| crystal | case | functional | remark | electric displacement field in the film's middle [μC/cm²] |
|---|---|---|---|---|
| wurtzite ZnO(0001) film sandwiched between Ta-terminated TaC(111) electrodes under short-circuit conditions | single-domain film of 8 cation layers, rocksalt TaC strained to the film lattice | r²SCAN+rVV10 | not checked against measurements; an interface reacted; sensitive to the k-mesh; carriers spilled into the film in r2SCAN+rVV10, so barriers and fields reflect a pinned band edge, not the interface | 90.6 |